Relaxed structures from a DFT study of Bi on B's site beside a vacancy of N in free-standing monolayer h-BN

They can include metastable forms and reference structures, such as a clean host or a free molecule. Learned potentials proposed many of the starting structures, and made any amorphous part.

A slab (B80BiN80, charge +2, net moment 1 μB), relaxed in r2SCAN+rVV10:
161
Lattice="22.4948 0 0 -11.2474 19.4811 0 0 0 16" pbc="T T F"
Bi 0.001 0.393 6.976
N -9.839 18.72 8.04
N 9.839 18.719 8.039
N 11.248 16.601 8.237
B -9.969 17.301 8.263
B 9.97 17.301 8.263
B 11.248 15.158 8.446
B -8.692 19.444 8.438
B 8.693 19.444 8.436
N 2.469 1.431 8.532
N 20.027 1.431 8.529
B 1.29 2.216 8.488
B 21.206 2.216 8.486
N -1.24 3.611 8.571
N 1.241 3.611 8.573
B 0 4.359 8.607
N 10 14.434 8.556
N 12.496 14.434 8.555
B -8.745 15.146 8.619
B 8.746 15.146 8.621
N -8.742 16.589 8.552
N 8.742 16.589 8.553
B 3.751 2.168 8.703
B 18.745 2.168 8.699
N 3.742 3.603 8.729
N 18.754 3.603 8.724
B 2.514 4.343 8.679
B 19.982 4.342 8.675
N -2.498 5.772 8.729
N 0 5.777 8.688
N 2.499 5.772 8.734
B -1.254 6.504 8.734
B 1.255 6.504 8.737
B 11.248 10.824 8.745
N 8.751 12.268 8.733
N 11.248 12.267 8.672
N 13.745 12.268 8.73
B 10 12.99 8.654
B 12.496 12.99 8.653
N -7.5 14.429 8.743
N 7.501 14.429 8.746
B -7.491 17.304 8.695
B 7.492 17.304 8.695
N -7.476 18.753 8.716
N 7.477 18.753 8.714
N 4.985 1.443 8.811
N 17.511 1.443 8.807
B 5.003 4.331 8.809
B 17.493 4.331 8.803
N 4.998 5.77 8.818
N 17.498 5.77 8.812
B -3.754 6.498 8.787
B 3.755 6.498 8.793
B 6.252 6.494 8.85
B 16.244 6.494 8.843
N -3.749 7.936 8.817
N -1.25 7.937 8.792
N 1.251 7.937 8.794
N 3.75 7.936 8.823
N 6.25 7.936 8.846
N 11.248 7.937 8.846
N 13.747 7.937 8.845
N 16.246 7.936 8.839
B -5.001 8.659 8.835
B -2.502 8.661 8.824
B 0 8.662 8.817
B 2.503 8.661 8.829
B 5.002 8.659 8.842
B 7.501 8.659 8.84
B 9.999 8.659 8.828
B 12.497 8.659 8.825
B 14.995 8.659 8.834
N -5 10.101 8.847
N 7.501 10.102 8.82
N 9.999 10.102 8.781
N 12.497 10.102 8.779
N 14.995 10.102 8.814
B -6.25 10.822 8.83
B 6.251 10.822 8.836
B 8.75 10.824 8.779
B 13.746 10.824 8.775
N -6.25 12.265 8.825
N 6.251 12.266 8.831
B -7.499 12.986 8.766
B 7.5 12.987 8.77
B -6.249 15.146 8.819
B 6.25 15.147 8.821
N -6.248 16.59 8.823
N 6.249 16.59 8.824
B -6.238 19.476 8.835
B 6.239 19.476 8.833
N 7.491 1.444 8.946
N 15.005 1.444 8.943
B 6.245 2.165 8.88
B 16.25 2.165 8.875
N 6.244 3.607 8.865
N 8.746 3.608 8.938
N 13.75 3.608 8.934
N 16.252 3.607 8.859
B 7.499 4.33 8.897
B 9.998 4.329 8.936
B 12.498 4.329 8.934
B 14.997 4.33 8.892
N 7.498 5.771 8.878
N 9.998 5.772 8.903
N 12.498 5.772 8.901
N 14.998 5.771 8.872
B 8.749 6.494 8.88
B 11.248 6.494 8.886
B 13.747 6.494 8.875
N 8.749 7.937 8.85
N -2.5 10.101 8.863
N 0.001 10.1 8.867
N 2.501 10.101 8.867
N 5.001 10.101 8.854
B -3.75 10.823 8.869
B -1.25 10.823 8.886
B 1.251 10.823 8.888
B 3.751 10.823 8.875
N -3.75 12.265 8.894
N -1.25 12.265 8.926
N 1.251 12.265 8.928
N 3.751 12.265 8.899
B -4.999 12.985 8.87
B -2.5 12.986 8.929
B 0 12.987 8.948
B 2.501 12.986 8.932
B 5 12.985 8.874
N -5 14.428 8.884
N 5.001 14.428 8.887
B -3.751 15.15 8.938
B 3.752 15.15 8.94
B -4.999 17.313 8.91
B 5 17.313 8.91
N -4.997 18.759 8.925
N 4.998 18.759 8.923
B 7.5 0 8.964
B 9.998 0 9.012
B 12.498 0 9.011
B 14.996 0 8.962
N 9.996 1.444 8.996
N 12.5 1.444 8.995
B 8.746 2.165 8.964
B 11.248 2.165 8.987
B 13.75 2.165 8.962
N 11.248 3.608 8.958
N -2.5 14.429 8.959
N 0.001 14.43 8.982
N 2.501 14.43 8.961
B -1.25 15.151 8.988
B 1.251 15.151 8.989
N -3.751 16.594 8.96
N -1.25 16.595 9.011
N 1.251 16.595 9.011
N 3.752 16.594 8.961
B -2.501 17.316 8.997
B 0 17.317 9.02
B 2.502 17.316 8.997
N -2.5 18.76 9.002
N 0 18.76 9.024
N 2.501 18.76 9.001

A slab (B80BiN80, charge +1), relaxed in r2SCAN+rVV10:
161
Lattice="22.4948 0 0 -11.2474 19.4811 0 0 0 16" pbc="T T F"
Bi 0.003 0.4 6.993
N -9.837 18.722 8.044
N 9.839 18.722 8.038
N 11.248 16.603 8.221
B -9.969 17.301 8.257
B 9.97 17.301 8.251
B 11.248 15.156 8.424
B -8.69 19.443 8.444
B 8.691 19.443 8.435
N 2.471 1.431 8.541
N 20.025 1.431 8.533
B 1.294 2.216 8.493
B 21.202 2.216 8.49
N 10 14.434 8.525
N 12.496 14.434 8.531
N -8.742 16.59 8.544
N 8.742 16.589 8.533
N -1.24 3.611 8.57
N 1.24 3.611 8.572
B 0 4.359 8.601
N 11.248 12.267 8.639
B 10 12.988 8.619
B 12.496 12.988 8.625
B 8.746 15.144 8.591
B 13.749 15.144 8.602
B 3.754 2.168 8.706
B 18.742 2.168 8.698
N 3.742 3.604 8.726
N 18.753 3.604 8.72
B 2.515 4.343 8.672
B 19.981 4.343 8.669
N -2.499 5.772 8.715
N 0 5.776 8.673
N 2.499 5.772 8.717
B -1.255 6.505 8.715
B 1.255 6.505 8.716
N 9.999 10.102 8.746
B 8.751 10.824 8.74
B 11.248 10.823 8.713
B 13.744 10.824 8.748
N 8.751 12.268 8.693
N 13.744 12.268 8.703
B 7.5 12.985 8.729
B 14.995 12.985 8.742
N -7.5 14.429 8.724
N 7.5 14.429 8.709
B -7.491 17.302 8.691
B 7.491 17.302 8.677
N -7.476 18.752 8.721
N 7.476 18.752 8.708
N 4.985 1.443 8.814
N 17.51 1.443 8.804
B 5.005 4.332 8.8
B 17.49 4.332 8.795
N 4.998 5.77 8.8
N 17.498 5.77 8.799
B 3.756 6.499 8.771
B 6.253 6.496 8.827
B 16.242 6.496 8.828
B 18.739 6.499 8.77
N -3.75 7.935 8.793
N -1.25 7.936 8.765
N 1.251 7.936 8.765
N 3.75 7.935 8.791
N 6.25 7.936 8.814
N 8.749 7.937 8.821
N 11.248 7.937 8.822
N 13.746 7.937 8.825
N 16.245 7.936 8.818
B -2.503 8.662 8.796
B 0 8.663 8.785
B 2.503 8.662 8.794
B 5.003 8.66 8.807
B 7.502 8.66 8.806
B 9.999 8.659 8.798
B 12.496 8.659 8.801
B 14.993 8.66 8.812
B 17.492 8.66 8.812
N -5 10.1 8.821
N -2.5 10.1 8.831
N 0 10.099 8.83
N 2.501 10.1 8.826
N 5.001 10.1 8.812
N 7.501 10.102 8.78
N 12.496 10.102 8.75
N 14.995 10.102 8.789
B -3.752 10.823 8.84
B 1.251 10.824 8.848
B 3.752 10.823 8.831
B 6.252 10.823 8.793
B 16.243 10.823 8.804
N -6.251 12.265 8.8
N 6.251 12.265 8.786
B -5.001 12.985 8.844
B 5.001 12.985 8.83
N 5.001 14.428 8.846
B -6.249 15.145 8.802
B 6.249 15.145 8.786
N -6.249 16.59 8.814
N 6.249 16.59 8.798
B -6.236 19.475 8.838
B 6.236 19.475 8.825
B 14.994 -0.001 8.949
N 7.491 1.444 8.943
N 15.004 1.444 8.935
B 6.247 2.166 8.878
B 16.248 2.166 8.87
N 6.244 3.607 8.858
N 8.746 3.608 8.928
N 11.248 3.608 8.948
N 13.75 3.608 8.926
N 16.252 3.607 8.853
B 7.501 4.331 8.886
B 9.998 4.331 8.924
B 12.497 4.331 8.923
B 14.995 4.331 8.883
N 7.498 5.772 8.86
N 9.998 5.772 8.886
N 12.498 5.772 8.887
N 14.998 5.771 8.859
B 8.75 6.495 8.858
B 11.248 6.495 8.867
B 13.745 6.495 8.859
B -1.251 10.824 8.851
N -3.75 12.264 8.865
N -1.25 12.264 8.89
N 1.25 12.264 8.886
N 3.751 12.264 8.853
B -2.501 12.986 8.897
B 0 12.987 8.909
B 2.501 12.986 8.888
N -5.001 14.428 8.862
N -2.501 14.429 8.931
N 0 14.429 8.947
N 2.501 14.429 8.921
B -3.751 15.149 8.916
B 3.751 15.149 8.903
N -3.751 16.593 8.945
N 3.752 16.593 8.932
B -4.999 17.311 8.901
B 4.999 17.311 8.887
N -4.998 18.759 8.922
N 4.998 18.759 8.909
B 7.501 -0.001 8.959
B 9.998 0 8.999
B 12.497 0 8.996
N 9.996 1.444 8.987
N 12.5 1.444 8.985
B 8.747 2.166 8.957
B 11.248 2.166 8.977
B 13.748 2.166 8.953
B -1.25 15.15 8.959
B 1.251 15.15 8.954
N -1.251 16.594 8.988
N 1.251 16.594 8.983
B -2.5 17.315 8.98
B 0 17.316 8.997
B 2.5 17.315 8.971
N -2.5 18.76 8.991
N 0 18.76 9.007
N 2.501 18.76 8.983

A slab (B80BiN80, net moment 1 μB), relaxed in r2SCAN+rVV10:
161
Lattice="22.4948 0 0 -11.2474 19.4811 0 0 0 16" pbc="T T F"
Bi -0.003 0.559 6.905
N -9.843 18.755 8.026
N 9.844 18.756 8.037
B 1.391 2.175 8.132
B 21.102 2.176 8.141
N 11.248 16.627 8.2
B -9.97 17.347 8.223
B 9.971 17.348 8.227
N -1.271 3.592 8.284
N 1.27 3.591 8.275
B 0 4.307 8.306
N 2.563 1.439 8.433
N 19.932 1.439 8.447
N 0 5.745 8.444
B 11.248 15.188 8.384
B -8.676 19.452 8.381
B 8.677 19.452 8.393
B 2.517 4.324 8.498
B 19.978 4.324 8.514
B -1.251 6.479 8.537
B 1.251 6.479 8.529
N 10 14.45 8.483
N 12.496 14.45 8.484
N -8.736 16.604 8.502
N 8.737 16.604 8.504
N 3.762 3.608 8.645
N -2.504 5.763 8.575
N 2.504 5.762 8.559
N -1.249 7.921 8.617
N 1.249 7.921 8.609
B 0 8.647 8.643
N 8.751 12.277 8.646
N 11.248 12.279 8.594
B 10 13.008 8.573
B 12.496 13.008 8.577
B -8.745 15.166 8.557
B 8.746 15.165 8.555
B 3.79 2.166 8.661
B 18.706 2.166 8.678
N 18.733 3.608 8.666
N 5.003 5.773 8.741
B 3.754 6.49 8.663
B 18.742 6.49 8.687
N -3.75 7.931 8.711
N 3.75 7.931 8.685
B -2.498 8.649 8.689
B 2.499 8.649 8.671
B 5.001 8.657 8.728
N -2.498 10.091 8.745
N 0 10.088 8.722
N 2.498 10.091 8.726
N 5 10.099 8.737
N 7.501 10.107 8.73
N 10 10.111 8.715
N 12.496 10.111 8.724
B 6.25 10.826 8.734
B 8.751 10.835 8.697
B 11.248 10.837 8.678
B 13.745 10.835 8.713
N 6.249 12.268 8.736
N 13.745 12.278 8.657
B -7.499 12.995 8.699
B 7.5 12.995 8.685
N -7.497 14.436 8.684
N 7.498 14.436 8.676
B -7.486 17.311 8.664
B 7.487 17.311 8.668
N -7.456 18.753 8.687
N 7.456 18.753 8.697
N 5.02 1.444 8.836
B 5.01 4.332 8.763
B 17.486 4.332 8.787
N 17.492 5.773 8.768
B 6.253 6.498 8.794
B 16.242 6.498 8.821
N 6.251 7.939 8.763
N 8.75 7.944 8.809
N 11.248 7.945 8.829
N 13.745 7.944 8.829
N 16.244 7.94 8.794
B -5 8.657 8.758
B 7.502 8.665 8.768
B 10 8.669 8.786
B 12.496 8.669 8.796
B 14.994 8.666 8.795
N -4.999 10.099 8.767
N 14.994 10.108 8.756
B -6.25 10.826 8.761
B -3.748 10.817 8.778
B -1.249 10.813 8.767
B 1.249 10.813 8.758
B 3.748 10.817 8.754
N -6.249 12.268 8.758
N -3.747 12.259 8.821
N -1.249 12.255 8.839
N 1.249 12.255 8.832
N 3.748 12.259 8.801
B -4.998 12.984 8.809
B 4.998 12.984 8.79
N -4.996 14.426 8.843
N 4.997 14.425 8.833
B -6.246 15.149 8.779
B 6.247 15.149 8.772
N -6.24 16.59 8.804
N 6.241 16.589 8.805
B -6.227 19.476 8.842
N 17.476 1.444 8.853
B 6.262 2.167 8.921
B 16.234 2.167 8.937
N 6.254 3.612 8.883
N 16.242 3.611 8.904
B 7.503 4.335 8.922
B 14.993 4.335 8.94
N 7.501 5.777 8.869
N 9.999 5.779 8.93
N 12.496 5.779 8.938
N 14.994 5.777 8.891
B 8.751 6.502 8.872
B 11.248 6.503 8.902
B 13.745 6.502 8.889
B -2.498 12.98 8.864
B 0 12.978 8.874
B 2.499 12.98 8.852
N -2.498 14.422 8.927
N 0 14.421 8.949
N 2.498 14.422 8.921
B -3.748 15.145 8.917
B 3.749 15.145 8.912
B -4.995 17.31 8.917
B 4.996 17.31 8.92
B 6.228 19.475 8.854
N 7.506 1.444 9.015
N 14.99 1.444 9.026
B 8.753 2.168 9.039
B 13.743 2.167 9.047
N 8.75 3.613 8.999
N 11.248 3.613 9.035
N 13.745 3.612 9.009
B 9.999 4.336 8.993
B 12.496 4.336 8.999
B -1.249 15.144 8.974
B 1.25 15.144 8.973
N -3.746 16.588 8.97
N -1.248 16.587 9.034
N 1.249 16.587 9.036
N 3.746 16.588 8.971
B -2.498 17.31 9.029
B 2.498 17.31 9.032
N -4.985 18.756 8.955
N 4.986 18.755 8.964
B -3.741 19.479 9.02
B 3.742 19.478 9.029
B 10 -0.002 9.087
B 12.495 -0.002 9.09
N 10 1.444 9.083
N 12.495 1.444 9.087
B 11.248 2.168 9.074
B 0 17.31 9.061
N -2.495 18.756 9.063
N 0 18.755 9.095
N 2.495 18.755 9.069

A slab (B80BiN80, net moment 1 μB), relaxed in r2SCAN+rVV10:
161
Lattice="22.4948 0 0 -11.2474 19.4811 0 0 0 16" pbc="T T F"
B 7.476 0 6.903
B 9.99 0.001 6.891
B 12.505 0 6.9
B 15.02 -0.001 6.927
N 7.465 1.443 6.935
N 9.988 1.443 6.914
N 12.508 1.443 6.913
N 15.031 1.442 6.935
B 8.727 2.159 6.945
B 11.248 2.16 6.93
B 13.769 2.158 6.935
N -2.505 14.438 6.944
B -3.759 15.157 6.944
B -1.253 15.159 6.93
N -3.763 16.6 6.91
N -1.254 16.602 6.898
N 1.255 16.602 6.925
B -5.019 17.319 6.938
B -2.51 17.321 6.891
B 0 17.321 6.899
B 2.51 17.32 6.933
N -5.025 18.763 6.912
N -2.513 18.764 6.883
N 0 18.764 6.887
N 2.514 18.763 6.91
N 4.931 1.443 7.01
N 17.565 1.441 7.01
B 6.2 2.158 6.99
B 16.296 2.156 6.974
N 6.221 3.6 7.037
N 8.734 3.601 6.996
N 11.248 3.602 6.972
N 13.761 3.601 6.966
N 16.275 3.599 6.99
B 7.48 4.319 7.041
B 9.992 4.32 7.01
B 12.504 4.32 6.99
B 15.016 4.319 6.989
B 17.525 4.317 7.023
N 12.501 5.762 7.036
N 15.008 5.762 7.018
N 17.512 5.763 7.033
B 13.753 6.483 7.045
B 16.257 6.485 7.03
N -3.746 7.938 7.048
N 16.251 7.93 7.045
B -4.997 8.657 7.042
N -5 10.101 7.038
N -2.501 10.111 7.034
B -3.753 10.829 7.022
B -1.251 10.834 7.036
N -3.753 12.271 6.999
N -1.251 12.276 7.002
N 1.251 12.276 7.047
B -5.006 12.99 7.017
B -2.504 12.995 6.979
B 0 12.997 7.002
N -5.008 14.433 6.992
N 0 14.439 6.961
N 2.505 14.438 7.015
B -6.261 15.152 7.049
B 1.253 15.159 6.964
B 3.758 15.156 7.03
N -6.266 16.595 7.022
N 3.762 16.599 6.979
B 5.019 17.317 7.005
N 5.025 18.761 6.955
B -6.283 19.479 6.976
B 6.284 19.477 7.006
B 3.654 2.152 7.089
B 18.842 2.151 7.074
N 3.709 3.597 7.103
N 18.787 3.596 7.057
B -2.475 4.329 7.106
B 4.971 4.317 7.086
N -2.488 5.775 7.092
N 0 5.804 7.144
N 4.983 5.763 7.125
N 7.487 5.762 7.095
N 9.994 5.762 7.066
B -3.74 6.493 7.056
B -1.251 6.514 7.11
B 1.251 6.515 7.148
B 3.74 6.493 7.147
B 6.238 6.485 7.129
B 8.742 6.483 7.107
B 11.248 6.483 7.078
N 11.248 7.926 7.133
N 13.75 7.927 7.084
N -1.251 7.953 7.088
N 1.25 7.953 7.132
B 12.499 8.649 7.134
B -2.501 8.669 7.057
B 0 8.674 7.099
B 2.501 8.669 7.139
B 14.999 8.651 7.075
N 0 10.114 7.072
N 2.5 10.111 7.123
N 14.996 10.095 7.098
B 1.251 10.834 7.082
B 3.752 10.829 7.137
B 16.244 10.821 7.066
N -6.253 12.264 7.066
N 3.752 12.271 7.112
B 2.503 12.995 7.058
B 5.004 12.99 7.137
B 14.992 12.984 7.136
N -7.505 14.426 7.142
N 5.006 14.433 7.101
B 6.259 15.151 7.147
N 6.265 16.594 7.101
B -7.517 17.313 7.14
N -7.522 18.758 7.076
N 7.523 18.757 7.116
N 2.36 1.435 7.188
N 20.137 1.434 7.188
B -1.064 2.183 7.167
B 1.063 2.182 7.177
N -1.217 3.619 7.158
N 1.216 3.619 7.182
B 2.475 4.329 7.153
B 0 4.376 7.159
N 2.488 5.775 7.157
N 3.745 7.938 7.156
N 6.243 7.929 7.164
N 8.745 7.926 7.16
B 9.997 8.648 7.175
B 4.997 8.657 7.166
B 7.496 8.65 7.181
N 4.998 10.101 7.171
N 7.498 10.094 7.213
N 9.998 10.091 7.231
N 12.498 10.092 7.187
B 6.25 10.82 7.195
B 8.749 10.816 7.245
B 11.248 10.814 7.246
B 13.746 10.817 7.162
N 6.251 12.263 7.194
N 13.744 12.261 7.202
B 7.502 12.983 7.241
N 7.504 14.425 7.237
B 7.518 17.312 7.199
N 8.751 12.26 7.284
N 11.249 12.256 7.317
B 10.001 12.983 7.345
B 12.496 12.984 7.304
B 8.753 15.144 7.344
B 13.743 15.145 7.281
N -8.752 16.584 7.319
N 10.002 14.425 7.428
N 12.496 14.426 7.391
N 8.754 16.583 7.369
B -8.759 19.464 7.361
B 8.764 19.465 7.379
B 11.25 15.155 7.52
N 11.252 16.593 7.726
B -9.968 17.305 7.66
B 9.976 17.306 7.681
N -9.841 18.713 7.882
N 9.853 18.718 7.891
Bi 0.012 0.256 9.117

A slab (B80BiN80, charge +1), relaxed in HSE06:
161
Lattice="22.4557 0 0 -11.2278 19.4472 0 0 0 16" pbc="T T F"
Bi 0.003 0.385 6.993
N -9.82 18.689 8.041
N 9.822 18.688 8.033
N 11.229 16.574 8.23
B -9.951 17.269 8.262
B 9.952 17.269 8.256
B 11.228 15.129 8.432
B -8.677 19.41 8.445
B 8.678 19.41 8.435
N 2.461 1.43 8.542
N 19.995 1.429 8.533
B 1.285 2.212 8.498
B 21.172 2.212 8.493
N 9.983 14.409 8.534
N 12.473 14.409 8.538
N -8.727 16.56 8.547
N 8.727 16.56 8.537
N -1.237 3.605 8.577
N 1.237 3.605 8.58
B 0 4.352 8.609
N 11.228 12.245 8.645
B 9.982 12.966 8.626
B 12.474 12.966 8.63
B 8.731 15.117 8.598
B 13.725 15.118 8.607
B 3.743 2.163 8.709
B 18.713 2.163 8.7
N 3.734 3.597 8.731
N 18.722 3.597 8.724
B 2.509 4.335 8.679
B 19.947 4.335 8.675
N -2.494 5.762 8.72
N 0 5.767 8.68
N 2.494 5.762 8.722
B -1.252 6.494 8.72
B 1.253 6.494 8.721
N 9.981 10.084 8.749
B 8.735 10.805 8.744
B 11.228 10.804 8.716
B 13.721 10.805 8.749
N 8.736 12.246 8.698
N 13.72 12.246 8.705
B 7.487 12.962 8.734
B 14.969 12.962 8.743
N -7.487 14.404 8.725
N 7.487 14.404 8.714
B -7.478 17.272 8.693
B 7.478 17.272 8.679
N -7.464 18.721 8.721
N 7.464 18.72 8.707
N 4.974 1.441 8.817
N 17.482 1.441 8.805
B 4.995 4.324 8.804
B 17.461 4.324 8.798
N 4.988 5.759 8.804
N 17.468 5.759 8.802
B 3.749 6.488 8.775
B 6.242 6.484 8.83
B 16.214 6.484 8.829
B 18.707 6.488 8.773
N -3.743 7.922 8.794
N -1.248 7.923 8.766
N 1.249 7.923 8.766
N 3.744 7.922 8.793
N 6.239 7.922 8.816
N 8.734 7.923 8.823
N 11.228 7.923 8.822
N 13.722 7.922 8.824
N 16.217 7.922 8.818
B -2.499 8.647 8.795
B 0 8.648 8.785
B 2.499 8.648 8.794
B 4.994 8.645 8.808
B 7.489 8.644 8.808
B 9.982 8.644 8.799
B 12.474 8.644 8.801
B 14.968 8.644 8.811
B 17.462 8.645 8.811
N -4.992 10.083 8.817
N -2.496 10.083 8.826
N 0 10.083 8.825
N 2.496 10.083 8.823
N 4.992 10.083 8.811
N 7.487 10.084 8.782
N 12.475 10.084 8.751
N 14.969 10.084 8.787
B -3.745 10.805 8.834
B -1.249 10.806 8.844
B 1.249 10.806 8.842
B 3.745 10.805 8.829
B 6.241 10.804 8.794
B 16.215 10.804 8.801
N -6.24 12.244 8.797
N 6.24 12.244 8.788
B -4.992 12.962 8.839
B 4.992 12.962 8.829
N 4.992 14.403 8.846
B -6.238 15.119 8.801
B 6.238 15.119 8.788
N -6.238 16.562 8.814
N 6.238 16.561 8.8
B -6.227 19.442 8.839
B 6.227 19.442 8.826
N 7.477 1.442 8.946
N 14.979 1.442 8.937
B 6.234 2.162 8.881
B 16.222 2.162 8.872
N 6.232 3.601 8.862
N 8.73 3.602 8.932
N 13.726 3.602 8.928
N 16.224 3.6 8.856
B 7.487 4.323 8.889
B 9.981 4.323 8.927
B 12.475 4.323 8.925
B 14.969 4.323 8.885
N 7.484 5.761 8.862
N 9.98 5.762 8.888
N 12.476 5.762 8.887
N 14.972 5.761 8.861
B 8.735 6.484 8.86
B 11.228 6.483 8.868
B 13.721 6.484 8.86
N -3.744 12.243 8.858
N -1.248 12.243 8.881
N 1.248 12.243 8.878
N 3.744 12.243 8.85
B -2.496 12.964 8.889
B 0 12.965 8.9
B 2.497 12.964 8.883
N -4.992 14.403 8.858
N -2.496 14.404 8.923
N 0 14.405 8.938
N 2.497 14.404 8.916
B -3.744 15.123 8.911
B 1.248 15.125 8.948
B 3.744 15.123 8.901
N -3.745 16.565 8.942
N 3.745 16.565 8.931
B -4.991 17.282 8.901
B 4.991 17.282 8.887
N -4.99 18.727 8.923
N 4.99 18.727 8.91
B 7.487 0 8.96
B 9.981 0.001 9.001
B 12.475 0.001 8.997
B 14.969 0 8.95
N 9.978 1.442 8.99
N 12.478 1.442 8.987
B 8.731 2.162 8.96
B 11.228 2.162 8.98
B 13.725 2.162 8.955
N 11.228 3.602 8.95
B -1.248 15.125 8.951
N -1.249 16.566 8.983
N 1.249 16.566 8.979
B -2.496 17.285 8.978
B 0 17.286 8.994
B 2.496 17.285 8.97
N -2.497 18.728 8.991
N 0 18.728 9.007
N 2.497 18.728 8.984

A slab (B80BiN80, net moment 1 μB), relaxed in HSE06:
161
Lattice="22.4557 0 0 -11.2278 19.4472 0 0 0 16" pbc="T T F"
Bi 0.003 0.553 6.926
N -9.826 18.723 8.047
N 9.827 18.724 8.037
B 21.065 2.171 8.146
B 1.392 2.171 8.156
N 11.228 16.6 8.228
B -9.952 17.318 8.248
B 9.952 17.318 8.243
N -1.268 3.584 8.293
N 1.269 3.584 8.301
B 0 4.298 8.326
N 19.895 1.437 8.44
B 11.228 15.164 8.414
B -8.66 19.418 8.403
B 8.659 19.418 8.388
N 2.56 1.437 8.455
B 2.513 4.316 8.525
B 19.943 4.316 8.513
N 0 5.734 8.464
B -1.248 6.467 8.547
N 9.982 14.426 8.512
N 12.474 14.426 8.512
N -8.721 16.575 8.522
N 8.721 16.576 8.517
N -2.5 5.752 8.576
N 2.5 5.752 8.588
B 1.249 6.467 8.554
N -1.246 7.906 8.625
N 1.247 7.906 8.632
N 11.228 12.259 8.621
B 9.982 12.986 8.602
B 12.473 12.986 8.601
B -8.73 15.14 8.578
B 8.73 15.14 8.576
B 3.785 2.163 8.681
B 18.67 2.163 8.666
N 3.756 3.602 8.67
N 18.699 3.602 8.654
B 3.747 6.478 8.693
B 18.709 6.478 8.677
N -3.743 7.917 8.7
N 3.743 7.917 8.716
B -4.992 8.642 8.743
B -2.494 8.633 8.685
B 0 8.631 8.657
B 2.494 8.633 8.697
N -2.494 10.073 8.737
N 0 10.07 8.73
N 2.494 10.073 8.749
N 9.982 10.095 8.738
N 12.474 10.095 8.733
N 14.968 10.091 8.749
B 8.735 10.817 8.726
B 11.228 10.82 8.698
B 13.72 10.817 8.718
N 8.736 12.257 8.676
N 13.72 12.257 8.67
B -7.486 12.973 8.706
B 7.486 12.973 8.712
N -7.484 14.412 8.694
N 7.485 14.412 8.696
B -7.472 17.281 8.678
B 7.472 17.281 8.67
N -7.442 18.721 8.704
N 7.441 18.721 8.69
N 17.443 1.442 8.836
B 5.001 4.325 8.785
B 17.454 4.325 8.769
N 4.995 5.763 8.768
N 17.461 5.763 8.751
B 6.242 6.487 8.818
B 16.213 6.487 8.801
N 6.24 7.926 8.793
N 8.735 7.931 8.828
N 11.228 7.932 8.833
N 13.721 7.931 8.818
N 16.215 7.926 8.775
B 4.992 8.643 8.76
B 7.488 8.651 8.796
B 9.982 8.655 8.801
B 12.474 8.655 8.796
B 14.968 8.651 8.782
N -4.99 10.082 8.752
N 4.991 10.082 8.769
N 7.488 10.091 8.762
B -6.239 10.807 8.751
B -3.741 10.798 8.765
B -1.247 10.794 8.765
B 1.247 10.794 8.77
B 3.742 10.798 8.779
B 6.239 10.808 8.765
N -6.238 12.247 8.753
N -3.741 12.238 8.808
N -1.247 12.234 8.831
N 1.247 12.234 8.836
N 3.741 12.238 8.819
N 6.238 12.247 8.764
B -4.989 12.962 8.8
B 4.989 12.962 8.809
N -4.987 14.4 8.838
N 4.987 14.401 8.842
B -6.235 15.123 8.783
B 6.235 15.123 8.783
N -6.229 16.561 8.811
N 6.229 16.561 8.805
B 6.214 19.442 8.84
N 5.012 1.441 8.851
B 6.252 2.163 8.929
B 16.203 2.164 8.916
N 6.244 3.606 8.896
N 16.212 3.606 8.882
B 7.49 4.328 8.93
B 14.965 4.328 8.918
N 7.488 5.768 8.883
N 9.981 5.77 8.928
N 12.474 5.77 8.924
N 14.967 5.768 8.87
B 8.736 6.491 8.883
B 11.228 6.492 8.898
B 13.72 6.491 8.874
B -2.494 12.957 8.852
B 0 12.956 8.869
B 2.494 12.957 8.859
N -2.493 14.397 8.914
N 0 14.395 8.937
N 2.493 14.397 8.918
B -3.741 15.119 8.908
B 3.741 15.119 8.91
B -4.985 17.28 8.918
B 4.985 17.28 8.912
N 4.975 18.723 8.949
B -6.215 19.442 8.853
B 14.961 -0.002 9.009
N 7.494 1.442 9.013
N 14.962 1.442 9.004
B 8.738 2.164 9.031
B 13.718 2.164 9.025
N 8.736 3.607 8.995
N 11.228 3.607 9.019
N 13.72 3.607 8.987
B 9.982 4.329 8.985
B 12.474 4.329 8.981
B -1.247 15.117 8.96
B 1.247 15.117 8.961
N -3.738 16.559 8.963
N -1.246 16.558 9.018
N 1.246 16.558 9.017
N 3.738 16.559 8.961
B -2.493 17.28 9.017
B 0 17.28 9.042
B 2.493 17.28 9.015
N -4.975 18.723 8.958
N 2.49 18.723 9.048
B -3.734 19.445 9.016
B 9.983 -0.001 9.071
B 12.473 -0.001 9.068
N 9.983 1.442 9.068
N 12.473 1.442 9.065
B 11.228 2.165 9.055
N -2.49 18.723 9.052
N 0 18.723 9.074
